1. InAl3P2As2 in R3m, at 4 GPa: PBE+D3 harmonic mean of the directional hole effective masses 0.295 m₀
2. In2GaAl3N6 in Cm, +2.4% uniaxial strain along [100], other dimensions held: GGA-PBEsol (remark: doubtful) harmonic mean of the directional hole effective masses 0.542 m₀
3. MgCdW2O8 in P2, +3.6% uniaxial strain along [001]: GGA-PBE (remark: doubtful) harmonic mean of the directional hole effective masses 1.950 m₀
4. MgZn7O8 in Cm: PBE+D3(BJ) harmonic mean of the directional hole effective masses 0.602 m₀
5. SnZrSe4 in I-4: r²SCAN harmonic mean of the directional hole effective masses 0.880 m₀
6. CaZn2P2 in P-3m1, -2% biaxial strain in the (0001) plane: GGA-PBEsol harmonic mean of the directional hole effective masses 0.220 m₀, E_strain 9.311 meV atom⁻¹, mean in-plane stress σ∥ (positive = tensile) -4.011 GPa
7. AuAlSe2 in Pmn21, +2.4% uniaxial strain along [100]: LDA harmonic mean of the directional hole effective masses 0.235 m₀
8. BaSnN2C2S2Cl2 in Pm, -1.6% biaxial strain in the (001) plane: GGA-PBE harmonic mean of the directional hole effective masses 0.902 m₀
9. Na2KS3 in Amm2, +1.5% uniaxial strain along [100]: vdW-DF-cx harmonic mean of the directional hole effective masses 1.427 m₀
10. GeTiO3 in R-3, -1% biaxial strain in the (0001) plane: rev-vdW-DF2 harmonic mean of the directional hole effective masses 0.599 m₀, E_strain 2.389 meV atom⁻¹, mean in-plane stress σ∥ (positive = tensile) -2.501 GPa
11. InGa7Se8 in P3m1, +3.6% shear strain between [1-100] and [0001]: r²SCAN+D3(BJ) harmonic mean of the directional hole effective masses 0.315 m₀, E_strain 0.841 meV atom⁻¹, shearing stress 0.286 GPa
12. Cd3S2Se in R3: PBE+D3 harmonic mean of the directional hole effective masses 0.272 m₀
13. Cs2PdBr6 in Fm-3m, on the lattice of Cs2PdI6: GGA-PBEsol (remark: doubtful) harmonic mean of the directional hole effective masses 1.834 m₀
14. W3MoO12 in P4/mmm: GGA-PBEsol (remark: doubtful: the gap is so narrow that the bands may be inverted) harmonic mean of the directional hole effective masses 1.719 m₀
15. Ge3Si3N8 in P31c, +3% biaxial strain in the (0001) plane, other dimensions held: GGA-PBEsol (remark: doubtful) harmonic mean of the directional hole effective masses 1.320 m₀
16. akimotoite (MgSiO3) in R-3: GGA-PBEsol (remark: doubtful) harmonic mean of the directional hole effective masses 2.369 m₀